compound, space group, system, functional, remark, N(E) within ~0.4 eV of E_F [states/eV per atom]
TaTi3Si4, Pmmm, "Sb substituting for Si (site 1 of 2), 1 in 16", SCAN, -, 0.529
HfPtSi2, Pmc2_1, -, SCAN, -, 0.442
InCu3O2, R-3m, "P substituting for O, 1 in 8", PBE, -, 0.148
hcp zinc metal, -, "(10-10) surface, 6.8 Å thick film", PBE, doubtful, 0.338
SiGe, C2/c, "neutral Ge-on-Si antisite, 32-atom cell", GFN1-xTB (tight binding), -, 0.216
Ga3AsSb2, P3m1, "selenium at the antimony position (site 2 of 2), 1/8 substitution", PBE, -, 0.125
TiPtS2Se2, P-3m1, "antimony at the platinum position, 1/4 substitution", r2SCAN+rVV10, doubtful, 0.266
PbGe, F-43m, -, LDA, -, 0.125